DFT results

tetragonal InGaAs₂ (112) [zincblende (110)] with a cubic magnesium aluminate (110) overlayer; r2SCAN+rVV10 with HSE06 band edges; hole barrier from MgAl₂O₄ into InGaAs₂ -3.87 eV; electron barrier from InGaAs₂ into MgAl₂O₄ 2.84 eV
AlAs/Al0.375Ga0.625As0.1875P0.8125 on GaAs(001); HSE06+SOC; electron barrier from AlAs into Al₀.₃₇₅Ga₀.₆₂₅As₀.₁₈₇₅P₀.₈₁₂₅ -0.072 eV; hole barrier from AlAs into Al₀.₃₇₅Ga₀.₆₂₅As₀.₁₈₇₅P₀.₈₁₂₅ -0.118 eV; theoretical Eg(AlAs) 1.971 eV; theoretical Eg(Al₀.₃₇₅Ga₀.₆₂₅As₀.₁₈₇₅P₀.₈₁₂₅) 1.782 eV
orthorhombic lanthanum yttrium oxide (100)/fcc silver (110) interface; r2SCAN+rVV10 (remark: this method missed its lab check); bulk-crystal DC dielectric constant of the film material in the thickness direction 27.6; surface-normal component of the film material's bulk electronic dielectric tensor 4.32
copper/InGaP₂ (110) interface; r²SCAN; interfacial energy 1.00 J m-2
tetragonal AlGaAs₂ (100) [zincblende (110)] with a cubic aluminum arsenide (110) overlayer; HSE06 (remark: not checked against measurements); hole barrier from AlAs into AlGaAs₂ -0.26 eV; electron barrier from AlGaAs₂ into AlAs -0.04 eV
junction between Zn₀.₅₆₂₅Cd₀.₄₃₇₅S₀.₅₆₂₅Te₀.₄₃₇₅ and HgₓCd₁₋ₓS (x = 0.1875), (110) orientation, at the in-plane lattice constant of InP; HSE06+SOC; electron barrier from Zn₀.₅₆₂₅Cd₀.₄₃₇₅S₀.₅₆₂₅Te₀.₄₃₇₅ into Hg₀.₁₈₇₅Cd₀.₈₁₂₅S -0.608 eV; hole barrier from Zn₀.₅₆₂₅Cd₀.₄₃₇₅S₀.₅₆₂₅Te₀.₄₃₇₅ into Hg₀.₁₈₇₅Cd₀.₈₁₂₅S 0.680 eV; theoretical Eg(Zn₀.₅₆₂₅Cd₀.₄₃₇₅S₀.₅₆₂₅Te₀.₄₃₇₅) 1.652 eV; theoretical Eg(Hg₀.₁₈₇₅Cd₀.₈₁₂₅S) 1.725 eV
PdIn/germanium (001) interface; r²SCAN; interfacial energy 0.75 J m-2
γ-AgI (110)/tetragonal InGaSb₂ (100) [zincblende (110)] interface; r2SCAN+rVV10; work of separation W_sep 0.70 J m-2; closest atomic contact across the interface 2.65 Å; interface dipole energy 0.51 eV
largely disordered AuSr on amorphous HfSiO4; r²SCAN (remark: a learned potential made the glass); work function Φ of the detached electrode 2.576 eV; unrelaxed Wad 2.314 J m-2
Al0.6875Ga0.3125P/Al0.875Ga0.125P on Al0.75Ga0.25P(001); HSE06+SOC; electron barrier from Al₀.₆₈₇₅Ga₀.₃₁₂₅P into Al₀.₈₇₅Ga₀.₁₂₅P -0.109 eV; hole barrier from Al₀.₆₈₇₅Ga₀.₃₁₂₅P into Al₀.₈₇₅Ga₀.₁₂₅P 0.113 eV; theoretical Eg(Al₀.₆₈₇₅Ga₀.₃₁₂₅P) 2.234 eV; theoretical Eg(Al₀.₈₇₅Ga₀.₁₂₅P) 2.239 eV
Fm-3m GeTe(100) on P63/mmc BN(0001); r2SCAN+rVV10; ideal work of separation 0.34 J m-2; minimum distance across the interface d_min 3.62 Å; interface dipole potential 0.28 eV
Nb₃Rh/In₂AsP (110) interface; r²SCAN; interfacial energy 0.37 J m-2
nickel (001)/M′-fergusonite-structured yttrium tantalate (1̄11); r2SCAN+rVV10; interfacial distance 1.86 Å
LaGaO3/LaAl0.5Ga0.5O3 on SrTiO3(001); a dielectric-dependent hybrid+SOC (remark: this method failed a lab check: barrier for electrons); electron barrier from LaGaO₃ into LaAl₀.₅Ga₀.₅O₃ -0.061 eV
junction between Al₀.₆₈₇₅Ga₀.₃₁₂₅P₀.₈₁₂₅Sb₀.₁₈₇₅ and germanium, (110) orientation, at the in-plane lattice constant of Ge; HSE06+SOC (remark: this method failed a lab check: barrier for electrons); electron barrier from Al₀.₆₈₇₅Ga₀.₃₁₂₅P₀.₈₁₂₅Sb₀.₁₈₇₅ into Ge 0.050 eV
4H-SiC covered by a-Hf₀.₇Ca₀.₃O₁.₇; r2SCAN with hybrid band edges (remark: a learned potential made the glass; this method failed a lab check: barrier for electrons); electron barrier from 4H-SiC into Hf₀.₇Ca₀.₃O₁.₇ 0.798 eV
tetragonal nickel fluoride (110) with a cubic scandium nitride (100) overlayer; r2SCAN+rVV10 with HSE06 band edges; hole barrier from ScN into NiF₂ 3.80 eV; electron barrier from NiF₂ into ScN -1.27 eV
trigonal platinum diselenide (0001)/cubic xenon (111) interface; r2SCAN+rVV10; minimum distance across the interface d_min 3.93 Å; interface dipole potential 0.14 eV
bcc niobium (110)/cubic gadolinium oxide (110) interface; r2SCAN+rVV10; minimum distance across the interface d_min 2.02 Å; interface dipole potential 3.11 eV
Fddd TiSi2(010) on Pmn21 Te2SO7(010); r2SCAN+rVV10; minimum distance across the interface d_min 2.02 Å; interface dipole potential -0.45 eV
orthorhombic scandium digermanide (010)/orthorhombic phosphorus (010) interface; r2SCAN+rVV10 (remark: this method failed a lab check: work of separation); ideal work of separation 1.18 J m-2
hexagonal lanthanum (0001)/monoclinic Ag₂SiS₃ (101̄) interface; r2SCAN+rVV10 (remark: this method failed a lab check: work of separation); ideal work of separation 2.08 J m-2
chalcopyrite zinc tin antimonide (110) with a cubic indium antimonide (110) overlayer; r2SCAN+rVV10 with HSE06 band edges (remark: not checked against measurements); hole barrier from InSb into ZnSnSb₂ -0.05 eV; electron barrier from ZnSnSb₂ into InSb -0.32 eV
F-43m HoNiSb(110) on Pnma PrScO3(100); r2SCAN+rVV10 with HSE06 band edges (remark: 4f levels left out); hole barrier from HoNiSb into PrScO₃ 3.53 eV; electron barrier from PrScO₃ into HoNiSb -2.12 eV
O in an interstitial site at the interface between ScSi(010) and the Si(001) substrate, 1.69×10¹⁴ per cm²; r²SCAN (remark: the Fermi level reaches a band edge; an idealized interface; this method failed its lab check); ΔSBH for electrons (doped − undoped) 0.02 eV
SrHf0.25Sn0.75O3/BaTiO3 on BaTiO3(001); a dielectric-dependent hybrid+SOC; hole barrier from SrHf₀.₂₅Sn₀.₇₅O₃ into BaTiO₃ -0.959 eV; theoretical Eg(SrHf₀.₂₅Sn₀.₇₅O₃) 5.518 eV; theoretical Eg(BaTiO₃) 3.187 eV
crystalline TaZrN₂/a-HfO₂, with 2 interfacial O atoms per nm²; r²SCAN (remark: a learned potential made the glass); work function Φ of the detached electrode 5.529 eV; unrelaxed Wad 2.433 J m-2
orthorhombic vanadium monoboride (010)/hexagonal palladium silicide (101̄0) interface; r2SCAN+rVV10; ideal work of separation 4.27 J m-2; minimum distance across the interface d_min 2.14 Å; contact potential -0.87 eV
cubic indium arsenide (110) with a rhombohedral KErS₂ (101̄4) overlayer; r2SCAN+rVV10 with HSE06 band edges (remark: 4f levels left out); hole barrier from KErS₂ into InAs -1.29 eV; electron barrier from InAs into KErS₂ 1.61 eV
P-3m1 HfSe2(0001) on R-3m RbNdS2(10-14); r2SCAN+rVV10; ideal work of separation 0.29 J m-2; minimum distance across the interface d_min 3.41 Å; interface dipole potential 0.41 eV
molybdenum sesquisulfide/zinc oxide (0001̄) interface; r²SCAN; interfacial energy 1.07 J m-2
Tl(0001) on Al-ended LiAlO2(101) (γ-LiAlO2 structure); r2SCAN+rVV10 (remark: this method failed a lab check: a work of adhesion's change between two substrates); ideal work of separation 0.61 J m-2; work of adhesion (capped at twice the metal surface energy) 0.61 J m-2; Young–Dupré contact angle 72 °